PdNi2Zn (P4/mmm) | DFT-PBEsol | V/N 12.1 Å³ per atom